DFT results

HSE gives BaCuZn3 intermetallic (space group Pm-3m) (same cell size and shape as BaPtZn3) an electronic DOS in a window of about ±0.2 eV centered on the Fermi energy of 0.521 states/eV per atom, a shear modulus (VRH average) of 20.32 GPa, a Hill Young's modulus EH of 50.89 GPa, an elastic constant C11 of 96.33 GPa, an elastic constant C12 of 3.22 GPa and an elastic constant C44 of 10.77 GPa.
AM05 predicts that Zr6CuSn intermetallic (space group Pm-3) has an electronic DOS in a window of about ±0.2 eV centered on the Fermi energy of 0.689 states/eV per atom.
r²SCAN gives LaRu2AsP (space group I4mm) an electronic DOS in a window of about ±0.2 eV centered on the Fermi energy of 0.510 states/eV per atom.
GGA-PBEsol gives IrSn2 intermetallic (space group Fm-3m) an electronic DOS in a window of about ±0.2 eV centered on the Fermi energy of 0.452 states/eV per atom, an average Fermi velocity of 7.379 10⁵ m/s, a shear modulus (VRH average) of 36.51 GPa, a Hill Young's modulus EH of 100.0 GPa, an elastic constant C11 of 183.1 GPa and an elastic constant C12 of 101.4 GPa.
r²SCAN gives PdPbI6 (space group R-3m) (+1.5% biaxial strain in the (0001) plane) (remark: doubtful: the k-mesh, or the interpolation on it, may be too coarse) an electronic DOS in a window of about ±0.2 eV centered on the Fermi energy of 0.411 states/eV per atom.
GGA-PBEsol gives NbPt2Al intermetallic (space group Fm-3m) (same cell size and shape as NbRu2Al) an electronic DOS in a window of about ±0.2 eV centered on the Fermi energy of 0.747 states/eV per atom and an average Fermi velocity of 4.669 10⁵ m/s.
GGA-PBEsol predicts that Ag3Pd3Sn2 intermetallic (space group R3m) (applied [0001]–[1-100] shear of +4.5%) has an electronic DOS in a window of about ±0.2 eV centered on the Fermi energy of 0.323 states/eV per atom, an elastic strain energy of 2.525 meV per atom and a τ_shear of 1.064 GPa.
HSE predicts that Mo3Co2Ni intermetallic (space group P-6m2) has an electronic DOS in a window of about ±0.2 eV centered on the Fermi energy of 0.579 states/eV per atom, a spin polarisation near the Fermi level of 12.40 % and a largest on-site spin moment of 1.943 Bohr magnetons.
MS-B86bl gives Co3RhAl4 intermetallic (space group Im-3m) an electronic DOS in a window of about ±0.2 eV centered on the Fermi energy of 0.384 states/eV per atom.
r²SCAN gives Pb3Ge2Sn (space group I-4m2) (-1.5% biaxial strain in the (001) plane) an electronic DOS in a window of about ±0.2 eV centered on the Fermi energy of 0.237 states/eV per atom, an elastic strain energy of 2.784 meV per atom and an average in-plane normal stress (+ tensile, − compressive) of -0.732 GPa.
optB88-vdW predicts that Cu7In intermetallic (space group Fm-3m) has an electronic DOS in a window of about ±0.2 eV centered on the Fermi energy of 0.234 states/eV per atom.
WC gives molybdenum mononitride (MoN) (space group P6_3/mmc) (-1.5% equibiaxial strain in (11-20)) an electronic DOS in a window of about ±0.2 eV centered on the Fermi energy of 0.379 states/eV per atom.
GGA-PBEsol predicts that MoZrTiSe6 (molybdenum zirconium titanium selenide) (space group Cm) has an electronic DOS in a window of about ±0.2 eV centered on the Fermi energy of 0.597 states/eV per atom.
GGA-PBEsol predicts that Cr4Fe2PtNi3 intermetallic (space group P4mm) (remark: doubtful) has an electronic DOS in a window of about ±0.2 eV centered on the Fermi energy of 1.262 states/eV per atom, a spin polarisation near the Fermi level of 36.31 % and a largest on-site spin moment of 1.390 Bohr magnetons.
r²SCAN gives V2Sn (space group I4/mmm) (+4.5% biaxial strain in the (001) plane) an electronic DOS in a window of about ±0.2 eV centered on the Fermi energy of 0.515 states/eV per atom, an average Fermi velocity of 3.244 10⁵ m/s, an elastic strain energy of 43.17 meV per atom and an average in-plane normal stress (+ tensile, − compressive) of 9.391 GPa.
BLYP gives gray arsenic (under uniaxial strain of +4.5% in the [11-20] direction, other dimensions fixed) (remark: doubtful: the k-mesh, or the interpolation on it, may be too coarse) an electronic DOS in a window of about ±0.2 eV centered on the Fermi energy of 0.095 states/eV per atom.
HSE predicts that LaRu3B2 (space group P6/mmm) has an electronic DOS in a window of about ±0.2 eV centered on the Fermi energy of 0.521 states/eV per atom.
GGA-PBEsol gives BaVCoP2 (barium vanadium cobalt phosphide) (space group I-4m2) (same cell size and shape as SrVCoP2) an electronic DOS in a window of about ±0.2 eV centered on the Fermi energy of 0.835 states/eV per atom, a spin polarisation near the Fermi level of 21.49 % and a largest on-site spin moment of 0.302 Bohr magnetons.
mBEEF gives ordered In0.5Ga0.5P (space group Cmmm) an electronic DOS in a window of about ±0.2 eV centered on the Fermi energy of 0.353 states/eV per atom.
vdW-DF-C09 predicts that MoRh2Pt intermetallic (space group Pmm2) has an electronic DOS in a window of about ±0.2 eV centered on the Fermi energy of 1.054 states/eV per atom and an average Fermi velocity of 3.505 10⁵ m/s.
GGA-PBEsol predicts that ordered NiWSi1.5Ge0.5 (space group P4mm) has an electronic DOS in a window of about ±0.2 eV centered on the Fermi energy of 0.745 states/eV per atom.
LDA gives Cr2Ru (space group Fd-3m) an electronic DOS in a window of about ±0.2 eV centered on the Fermi energy of 0.733 states/eV per atom.
LDA predicts that A15 Fe (space group Pm-3n) has an electronic DOS in a window of about ±0.2 eV centered on the Fermi energy of 1.421 states/eV per atom, a spin polarisation near the Fermi level of 38.08 % and a largest on-site spin moment of 2.143 Bohr magnetons. Experimentally, Fe (fcc, Fm-3m) has an ordered moment of 0.7 μB (for Fe, metastable fcc phase).
r2SCAN-L predicts that Ti2SiN (space group R-3m) has an electronic DOS in a window of about ±0.2 eV centered on the Fermi energy of 0.694 states/eV per atom and an average Fermi velocity of 3.921 10⁵ m/s.